First-principles data

Task: estimate the PBEsol result for Sn at the Σ5 (310)[001] symmetric tilt grain boundary in bcc W (one solute atom per 0.79 nm²) (remark: the same calculation in r2SCAN missed its lab check).
Answer: impurity segregation energy from substitutional solution in bulk tungsten, energetically most favourable site (negative if bound) -1.02 eV